At the MACE-MPA-0 (machine-learned potential) level, cubic LaC₂ [Fm-3m] (keeping the LaN₂ lattice) shows a C11 of 44.02 GPa, a C12 of 77.54 GPa and a C44 of -2195 GPa. According to PBEsol, rhombohedral ScIn₃S₆ [R-3] (under biaxial strain of -0.5% in the (10-10) plane) (remark: doubtful) has a hole eff. mass (directional harmonic avg.) of 0.859 m0. According to r2SCAN, monoclinic CdSiO₃ (uniaxial [010] strain of +2%, laterally clamped) has a lowest ω_opt(Γ) (< 0 if imaginary) of 36.76 cm⁻¹. At the PBEsol+SOC level, tetragonal V₂Pt₃ [I4/mmm] shows a near-Fermi-level density of states (DOS, window half-width ≈ 0.2 eV) of 0.707 states/eV per atom. According to rMS-RPBEl, rhombohedral CoNi₃GeSi₃ [R3] (remark: doubtful: it includes the strain energy of another functional's geometry) has a formation enthalpy of -0.40 eV per atom. According to r2SCAN, monoclinic Hf₂Nb₂Si₃ [C2/m] has a near-Fermi-level density of states (DOS, window half-width ≈ 0.2 eV) of 0.334 states/eV per atom. According to r2SCAN, monoclinic Cd₃S₂Te [Cm] (under biaxial strain of +1.5% in the (001) plane) has a computed min. direct gap of 0.916 eV. According to r2SCAN, SrGa2 [P6/mmm] has a cell volume per atom of 25.7 Å³/atom. At the WC level, Cu2CdSnSe4 [Pmm2] (remark: doubtful: it includes the strain energy of another functional's geometry) shows a formation enthalpy of -0.22 eV per atom. According to PBEsol, monoclinic Mg₃Zn₄Te₇ [Cm] has a computed min. direct gap of 1.595 eV. At the r2SCAN level, MnPtPd2 [P4/mmm] (on the lattice of MnPtNi2) shows a near-Fermi-level density of states (DOS, window half-width ≈ 0.2 eV) of 0.620 states/eV per atom, an average v_F of 4.882 10⁵ m/s, a near-E_F spin polarization of -1.35 % and a highest spin magnetic moment among all atomic sites of 3.841 μB. At the r2SCAN level, orthorhombic GaVS₄ [Pnc2] shows a cell volume per atom of 17.9 Å³/atom. According to PBEsol, GaSbO4 [Pnc2] has a K_0 of 198 GPa. According to CHGNet 0.3.0 (machine-learned potential), rhombohedral Cs₄CrGeBr₁₂ [R-3m] (under uniaxial strain of +3% in the [0001] direction) has an E_strained − E_unstrained of 0.960 meV/atom and a uniaxial stress (tension positive) of 0.275 GPa. At the rMS-RPBEl level, cubic Ba₄AsTe₃ [Pm-3m] shows a formation enthalpy of -1.59 eV per atom. According to HISS, hexagonal CuCo₇ [P-6m2] has a computed band gap of 0.00 eV.